Calculated properties

With DFT-PBEsol, we obtain for the Re_{Mo} defect (site 1 of 2) in delta3-MoN (1 in 16) a substitution energy of 1.4 eV. Calculations on the Sn_{In} defect (site 2 of 2) in Au15AgIn4 in No. 123 (1 in 8) with DFT-r2SCAN yield a substitution energy of 0.6 eV.